Simulation summary

## tetragonal NbF4 (space group I4/mmm)
r2SCAN+rVV10 results
maximum local magnetic moment: 0.41 μ_B
magnetization: 0.00 T
energy by which FM order is favored over the best competing order: -96 meV per magnetic atom

## hexagonal WBO3 (space group P63/m)
r2SCAN+U results
maximum local magnetic moment: 1.51 μ_B
magnetization: 0.00 T

## Ni(BrO3)2 (space group P21/c)
r2SCAN+U results
maximum local magnetic moment: 1.71 μ_B
magnetization: 0.19 T
energy by which FM order is favored over the best competing order: 1 meV per magnetic atom

## Cm7Mo7O30 (space group R-3)
r2SCAN+U results
remark: the magnetic order is undecided
maximum local magnetic moment: 6.62 μ_B
magnetization: 0.97 T
energy by which FM order is favored over the best competing order: -11 meV per magnetic atom

## monoclinic Ag5Mn4Ga5CrTe15 (space group Cm)
hybrid DFT (HSE06) results
maximum local magnetic moment: 4.50 μ_B
energy by which FM order is favored over the best competing order: -20 meV per magnetic atom

## orthorhombic Sc2Zr (space group Cmcm)
DFT (r2SCAN) results
remark: the magnetic order is undecided
maximum local magnetic moment: 0.26 μ_B
magnetization: 0.10 T
unsigned degree of spin polarisation at E_F: 31 %
energy by which FM order is favored over the best competing order: 0.0 meV per magnetic atom

## β-TiCl3 (space group P63/mcm)
r2SCAN+U+rVV10 results
maximum local magnetic moment: 0.73 μ_B
magnetization: 0.00 T
energy by which FM order is favored over the best competing order: -187 meV per magnetic atom

## tetragonal FeAl2O4 (space group I41/amd)
r2SCAN+U results
maximum local magnetic moment: 3.31 μ_B
magnetization: 0.00 T
energy by which FM order is favored over the best competing order: -15 meV per magnetic atom

## TiNbS3 (space group R-3)
DFT (r2SCAN) results
maximum local magnetic moment: 0.88 μ_B
magnetization: 0.00 T
unsigned degree of spin polarisation at E_F: 0.00 %
energy by which FM order is favored over the best competing order: -8 meV per magnetic atom

## Na3VF6 (space group Ia-3)
hybrid DFT (HSE06) results
remark: the magnetic order is undecided
maximum local magnetic moment: 1.56 μ_B
magnetization: 0.17 T
energy by which FM order is favored over the best competing order: 0.0 meV per magnetic atom

## orthorhombic Nb2VO4 (space group Pnnm)
r2SCAN+U results
maximum local magnetic moment: 2.16 μ_B
energy by which FM order is favored over the best competing order: -158 meV per magnetic atom

## Zn2CoMn9N12 (space group Fmmm)
DFT (r2SCAN) results
maximum local magnetic moment: 3.39 μ_B
magnetization: 0.00 T
unsigned degree of spin polarisation at E_F: 0.00 %
energy by which FM order is favored over the best competing order: -80 meV per magnetic atom

## AlMo(BO3)2 (space group R-3)
hybrid DFT (HSE06) results
maximum local magnetic moment: 1.81 μ_B
magnetization: 0.00 T
energy by which FM order is favored over the best competing order: -11 meV per magnetic atom

## orthorhombic Cu3InO6 (space group Cmmm)
r2SCAN+U results
maximum local magnetic moment: 0.94 μ_B
magnetization: 0.00 T
energy by which FM order is favored over the best competing order: -26 meV per magnetic atom

## monoclinic FeO2 (space group C2/m)
r2SCAN+U results
maximum local magnetic moment: 3.91 μ_B
magnetization: 0.00 T
energy by which FM order is favored over the best competing order: -136 meV per magnetic atom

## orthorhombic Ca2BiMnTe4 (space group Imma)
DFT (r2SCAN) results
remark: the magnetic order is undecided
maximum local magnetic moment: 4.60 μ_B
magnetization: 0.00 T
unsigned degree of spin polarisation at E_F: 0.00 %
energy by which FM order is favored over the best competing order: -3 meV per magnetic atom